monoclinic Zr2W2N3 (space group #12), ε_[100] = +0.8%, uniaxial by HISS => cell volume per atom 12 A^3/atom
CBr4N2S3 (space group Pna21), at 3 GPa by HSE06+D3(BJ) => cell volume per atom 20 A^3/atom
monoclinic Nb2MoAl12 (space group #8), ε_[010] = -1%, uniaxial by PBEsol => cell volume per atom 16 A^3/atom
monoclinic Ir2Co2PtAl5 (space group #12) by PBEsol => cell volume per atom 13 A^3/atom
monoclinic Rh2Au4In7Sn (space group #6) by PBEsol => cell volume per atom 22 A^3/atom
tetragonal Ba2AgSbO6 (space group #87), ε_[001] = +2.4%, uniaxial by r²SCAN => cell volume per atom 15 A^3/atom
monoclinic Ba4NiP (space group #10) by PET-OMat-S (machine-learned potential) => cell volume per atom 48 A^3/atom
Hf3Pd5 (space group P4/mmm) by PBEsol => cell volume per atom 17 A^3/atom